DFT results

atomic N adsorbed on Ge(100)-(2×1), with one H on each dimer atom, coverage 0.78 per nm² by r2SCAN+rVV10 (remark: at best metastable, as a reacted form is lower in r2SCAN+rVV10; a bond of the surface opens) -> shortest bond from adsorbate N to surface Ge 1.82 Å